Calculated properties

rev-vdW-DF2 run on reaction RuO(Cp)* → RuO* + (Cp)* on Ru(10-15) (remark: the barrier may be too low, as DFT didn't follow the whole path) finished: Ru–C distance in the transition state, breaking bond = 2.59 Å, imaginary frequency of the transition state (magnitude, rigid slab) = 62 cm^-1, Bader charge on the adsorbate in the transition state (net) = -0.91 e, ZPE difference between transition state and initial state = -0.05 eV